DFT results

ordered Ga0.5In0.5CrO4 (space group P-3m1, trigonal)
functional: HSE06
remark: doubtful: it includes the strain energy of another functional's geometry
ΔEf: -1.43 eV/atom

InBNP (space group C2/m, monoclinic)
functional: HSE06
remark: doubtful: it includes the strain energy of another functional's geometry
ΔEf: -0.13 eV/atom

ScZr2Rh4Zn (space group R-3m)
functional: LDA
remark: doubtful: it includes the strain energy of another functional's geometry
ΔEf: -0.80 eV/atom

TiMo5 (space group Cmmm)
functional: HSE06
ΔEf: -0.11 eV/atom

Co2U (space group Fd-3m, cubic)
functional: SevenNet-l3i5 (machine-learned potential)
ΔEf: -0.28 eV/atom

W2N3I3 (space group Pm, monoclinic)
functional: rVV10
ΔEf: -0.24 eV/atom

LiAg3La4 (space group Pmm2, orthorhombic)
functional: PBEsol
remark: doubtful: it relaxed to a cell whose proportions differ from the given one's by over 8%
ΔEf: -0.12 eV/atom

IrCsS2 (space group R3m, rhombohedral)
functional: PBEsol
ΔEf: -0.74 eV/atom

Cu7Sn (space group Fm-3m)
functional: vdW-DF2
ΔEf: 0.14 eV/atom

ZrTiCN (space group R3m, rhombohedral)
functional: r2SCAN
ΔEf: -1.51 eV/atom

Cd2Be3S5 (space group I-4m2)
functional: PBEsol
ΔEf: -0.83 eV/atom

AgNi (space group Pmma, orthorhombic)
functional: optB88-vdW
remark: doubtful: it includes the strain energy of another functional's geometry
ΔEf: 0.28 eV/atom

Co5Sc (space group P6/mmm, hexagonal)
functional: r2SCAN
remark: doubtful: it includes the strain energy of another functional's geometry
ΔEf: -0.11 eV/atom

LuIn2BiTe4 (space group P2/m)
functional: PBEsol
ΔEf: -0.53 eV/atom

MgTa4C2As (space group P-6m2, hexagonal)
functional: PBEsol
ΔEf: -0.49 eV/atom

Pd4Hf3Si4 (space group Immm, orthorhombic)
functional: OFR2
remark: doubtful: it includes the strain energy of another functional's geometry
ΔEf: -0.83 eV/atom

GaIn2BN4 (space group Amm2, orthorhombic)
functional: PET-OMat-S (machine-learned potential)
ΔEf: -0.05 eV/atom

In2Pd3Co (space group Cm, monoclinic)
functional: HSE06
remark: doubtful: it includes the strain energy of another functional's geometry
ΔEf: -0.47 eV/atom

GaYSc3N5 (space group Imm2, orthorhombic)
functional: HSE06
ΔEf: -1.60 eV/atom

La2Co2CSi2 (space group C2/m)
functional: PBEsol
ΔEf: -0.62 eV/atom

LaNiAl (space group C2/m)
functional: r2SCAN+rVV10
remark: doubtful: it includes the strain energy of another functional's geometry
ΔEf: -0.52 eV/atom

CuZrMg2 (space group P4/mmm, tetragonal)
functional: SevenNet-l3i5 (machine-learned potential)
ΔEf: -0.02 eV/atom

NaCaLaBr6 (space group P3)
functional: HSE06
ΔEf: -2.13 eV/atom

BiCd2AcO6 (space group R3, rhombohedral)
functional: r2SCAN
ΔEf: -1.79 eV/atom

ZnGeSb2 (space group R3m, rhombohedral)
functional: PBEsol
ΔEf: 0.06 eV/atom

ZrTa3C4 (space group C2/m)
functional: PBEsol
ΔEf: -0.76 eV/atom

Y6As5S (space group C2/m)
functional: PBEsol
ΔEf: -1.72 eV/atom

ordered In0.625Ga0.375Te0.5Se0.5 (space group P3m1, trigonal)
functional: MACE-MPA-0+D3(BJ) (machine-learned potential)
ΔEf: -0.39 eV/atom

Pb2NiPdLa2 (space group P-6m2, hexagonal)
functional: PBEsol
ΔEf: -0.54 eV/atom

MgYRh2Ga2 (space group P-3m1)
functional: PBEsol
ΔEf: -0.73 eV/atom

CuAsTe (space group Pbcn, orthorhombic)
functional: HSE06
remark: doubtful: it includes the strain energy of another functional's geometry
ΔEf: -0.12 eV/atom

Ni7CuAg2Ca2 (space group Pm, monoclinic)
functional: MS-PBEl
remark: doubtful: it includes the strain energy of another functional's geometry
ΔEf: 0.01 eV/atom